- F-covered AlN(0001) (3 F per 4 topmost Al), B atom (bonded to 3 Cl, and to F of the surface) of intact adsorbed BCl3, adsorbed at a surface density of 1.00 × 10¹⁴ per cm²: HSE06 ΔSCF on r2SCAN+rVV10 geometries (remark: not checked against measurements; the slab has an unscreened polarization field; a bond of the surface opens) core-level B 1s binding-energy shift (relative to B bonded to 3 Cl in gaseous BCl3) 0.48 eV
- h-BN [P63/mmc], B on the N site adjacent to B on the N site, at the measured lattice, charge 0, atom: B with 2 N at 1.45 to 1.48 Å and 1 B at 1.76 Å, bonded to the defect's own B: PBEsol ΔSCF on r2SCAN geometries (remark: such values missed their lab check, which had only other elements) core-level B 1s binding-energy shift (relative to the perfect crystal) -0.21 eV
- hydroxylated m-HfO2(001) slab with 7.6 bridge-bonded OH per nm² of surface, B atom (in B2H6; bonded to 4 H) of reacted B2H6 (rearranged), adsorbed at a surface density of 0.95 × 10¹⁴ per cm²: HSE06 ΔSCF on r2SCAN+rVV10 geometries (remark: not checked against measurements; other products may be lower) core-level B 1s binding-energy shift (relative to B bonded to 4 H and B in gaseous B2H6) -3.15 eV
- clean NiSi(010) surface (indexed in Pnma with b as the shortest axis), B atom (bonded to 3 C, and to Si and Ni of the surface) of intact adsorbed BMe3, adsorbed at a surface density of 0.89 × 10¹⁴ per cm²: PBEsol ΔSCF on r2SCAN+rVV10 geometries (remark: not checked against measurements; the thin slab distorts; the surface is metastable, as it has a lower form) core-level B 1s binding-energy shift (relative to B bonded to 3 C in gaseous BMe3, after adding the adsorbate-free surface's work function) -1.92 eV
- rock-salt MgO, Ga on the Mg site adjacent to B on the Mg site, charge +2, atom: B with 3 O at 1.41 Å and 3 Mg at 2.44 Å, part of the defect: HSE06 ΔSCF on r2SCAN geometries (remark: such values missed their lab check, which had only other elements) core-level B 1s binding-energy shift (relative to B on Mg's site at charge +1) 0.26 eV